First-principles data

| Formula | Symmetry | Case | Functional | Result |
|---|---|---|---|---|
| rhombohedral PbZnS2 | No. 160 | - | DFT (PBEsol) | enthalpy of formation -0.50 eV/atom |
| LiInAsCl | R3m | - | MACE-MPA-0 (machine-learned potential) | polycrystalline shear modulus in the Voigt-Reuss-Hill approximation 14.52 GPa; aggregate Young's modulus Y (VRH) 36.99 GPa; C11 58.06 GPa; C12 22.05 GPa; C13 10.06 GPa; C33 48.04 GPa |
| TiHf3C3N | R3m | - | DFT (PBE) | enthalpy of formation -1.20 eV/atom |
| RuCo3Si4 | R3 | +4.5% biaxial strain in the (10-10) plane | MACE-MPA-0 (machine-learned potential) | energy difference ΔE with respect to the unstrained lattice 53.52 meV atom⁻¹; avg. in-plane stress (+ = tension) 15.10 GPa |